First-principles data

formula & system & theory & remark & Si 2p3/2 XPS shift due to initial-state effects, measured from the substrate's own peak [eV] \\
\hline
bare Si(100), with buckled dimers (p(2×2)) & surface Si atom (bonded to 3 Si, and to O of the adsorbate; 0.3 Å below the adsorbate-free surface's top heavy atom) beside the adsorbed product of the step MoO2Cl2 → MoO2Cl* + Cl*, coverage 0.85 per nm² & r2SCAN ΔSCF on r2SCAN+rVV10 geometries & its lab check passed, but had no case like this; the product may have lower forms & 0.60 \\